Calculated properties

formula	space group	functional	heat of formation [eV per atom]
AlPSnS	P3m1	r2SCAN+D3(BJ)	-0.49
AsSnSr4	Cmcm, no. 63	PET-OMAD-S (machine-learned potential)	-0.70